According to r²SCAN, a neutral Br interstitial in vacancy-ordered double perovskite Rb2TeBr6 in Fm-3m (36-atom cell, from the pure elements) (remark: doubtful) has an E_f of 2.23 eV. At the PBE+D3(BJ) level, the V_S[0] defect in hexagonal ordered W0.5Mo0.5STe in P-6m2 (pure-element reservoirs, 24-atom supercell) shows an E_f of 4.03 eV. According to SevenNet-0 (machine-learned potential), the V_S[0] defect in tetragonal Ga2S2Te in I4_1md (pure-element reservoirs, 30-atom supercell) has an E_f of 1.89 eV. At the r2SCAN+D4 level, the V_P[0] defect in zinc blende indium(III) phosphide (phosphorus-rich, 32 atoms/cell) (remark: doubtful: it includes the strain energy of another functional's geometry) shows an E_f of 3.26 eV. According to r²SCAN, a neutral Ir vacancy in A15 Ti3Ir in Pm-3n (32-atom cell, Ti-rich) has an E_f of 2.61 eV. According to GGA-PBE, the As_Sb[0] defect in monoclinic SbAs4 in C2/m (antimony-rich, 30 atoms/cell) has an E_f of -0.12 eV. According to DFT-LDA, the Ti_Ni[0] defect in cubic Ti2MoNi intermetallic in Fm-3m (pure-element reservoirs, 32-atom supercell) (remark: doubtful: it includes the strain energy of another functional's geometry) has an E_f of 1.05 eV. According to DFT-LDA, the Ru_Ti[0] defect in tetragonal Ti2TaRu3 intermetallic in P4/mmm (pure-element reservoirs, 24-atom supercell) has an E_f of 2.68 eV. According to r²SCAN, the Cd_Zn[0] defect in trigonal ordered Cd0.5Hg0.25Zn0.25Te in P3m1 (pure-element reservoirs, 32-atom supercell) has an E_f of -0.14 eV. At the PBE+D3(BJ) level, a neutral Se vacancy (site 3 of 3) in nevskite (BiSe) in P-3m1 (36-atom cell, Bi-rich) shows an E_f of 1.17 eV. According to GGA-PBE, the C_i[0] defect in orthorhombic lithium carbide LiC in Immm (carbon-rich, 32 atoms/cell) has an E_f of 1.89 eV. At the MACE-MPA-0 (machine-learned potential) level, the V_In[0] defect in trigonal scandium copper indium oxide ScCu2InO4 in P-3m1 (pure-element reservoirs, 32-atom supercell) shows an E_f of 5.20 eV. At the GGA-PBEsol level, the V_O[0] defect (next to 2 Mg and 2 Zn) in monoclinic ordered Mg0.5Zn0.5O in C2 (pure-element reservoirs, 36-atom supercell) shows an E_f of 4.86 eV. According to PET-OMAD-S (machine-learned potential), a neutral In vacancy (site 3 of 4) in In3SbBi2 in Pmm2 (24-atom cell, from the pure elements) has an E_f of 0.58 eV. At the SevenNet-l3i5+D3(BJ) (machine-learned potential) level, the V_Sn[0] defect in orthorhombic ordered Sn0.5Ge0.5O2 in Cmmm (pure-element reservoirs, 24-atom supercell) shows an E_f of 11.05 eV. According to MACE-MPA-0 (machine-learned potential), the O_i[0] defect in rhombohedral InF3 (indium(III) fluoride) in R-3c (indium-rich, 32 atoms/cell) has an E_f of 2.02 eV.